Computed values

| formula | space group | theory | remark | calculated absorption threshold measured from the band-gap energy [eV] | direct absorption onset at α = 10 μm⁻¹ [eV] | direct absorption coefficient at 589 nm [per μm] | ideal PCE at 0.5 μm absorber thickness (direct transitions only) [%] |
|---|---|---|---|---|---|---|---|
| AgBiSe2 | R-3m | r2SCAN+rVV10 shifted to the HSE06 gap | - | 0.52 | 2.43 | 0.00 | 13.3 |
| double perovskite NaSm₂IrO₆ | - | r2SCAN shifted to the HSE06 gap | 4f levels left out | 0.00 | 1.56 | 8.9 | 29.0 |
| trigonal KLaPuCl₆ | P3̄1c | r2SCAN+rVV10 shifted to the HSE06 gap | - | 0.00 | 1.65 | 10 | 29.6 |
| AuSBr | P21/c | r2SCAN+rVV10 shifted to the HSE06 gap | - | 0.10 | 2.07 | 13 | 22.0 |
| BaCu2SnSe4 | Ama2 | r2SCAN+rVV10 shifted to the HSE06 gap | - | 0.07 | 2.08 | 11 | 28.7 |
| orthorhombic BaCuScTe₂S | Cmcm | r2SCAN+rVV10 shifted to the HSE06 gap | - | 0.49 | 2.40 | 5.7 | 18.4 |
| monoclinic Tl₂Pm₂US₆ | C2/m | r2SCAN+rVV10 shifted to the HSE06 gap | 4f levels left out | 0.17 | 4.26 | 0.00 | 5.6 |
| tetragonal Nb₂RuPtSn₂ | I4̄2d | r2SCAN shifted to the HSE06 gap | - | 0.46 | 1.90 | 29 | 20.4 |